Calculations on CsSc4S6 (space group C2/m) with r2SCAN yield a bulk modulus B of 54 GPa.

With the study of adsorption in HSE06 (starting from r²SCAN+rVV10's structures), we obtain for a (011)-oriented PtGe₂Si₃As₂ surface (space group P-1, No. 2) (slab: large) an E_ads of CO (HSE06) of -0.81 eV.